{"formula": "monoclinic Sr2La3Ti2O10", "sg": "#6", "xc": "r2SCAN+U", "net spin moment [μB per atom]": 0.00}
{"formula": "monoclinic Rb2Fe2I7", "sg": "#8", "xc": "r2SCAN+U+rVV10", "net spin moment [μB per atom]": 0.00}
{"formula": "Cs2PaSnTe4", "sg": "P2/m", "xc": "r2SCAN+rVV10", "net spin moment [μB per atom]": 0.00}
{"formula": "Na2BiCl6", "sg": "C2/m", "xc": "r2SCAN+rVV10", "net spin moment [μB per atom]": 0.00}
{"formula": "orthorhombic Y3CP", "sg": "#63", "xc": "r2SCAN meta-GGA", "net spin moment [μB per atom]": 0.00}
{"formula": "triclinic Rb6CrF12", "sg": "#2", "xc": "r2SCAN meta-GGA", "net spin moment [μB per atom]": 0.00}
{"formula": "monoclinic Na3Co2PdO6", "sg": "#5", "xc": "r2SCAN+U", "net spin moment [μB per atom]": 0.00}
{"formula": "tetragonal Sr6AuZn", "sg": "#139", "xc": "r2SCAN meta-GGA", "net spin moment [μB per atom]": 0.00}